DFT results

crystal	case	theory	remark	E_f [eV atom⁻¹]
Sn2Si2S2TeSe5	two-dimensional crystal	GGA-PBE	doubtful: it includes the strain energy of another functional's geometry	-0.25